gaseous Sc(NH2), name: amidoscandium by ωB97M-V//ωB97X-D3(BJ) → Sc 3d share of the orbital emptied by vertical ionization 13 %, share of the orbital emptied by vertical ionization that lies outside the free atoms' occupied shells 7 %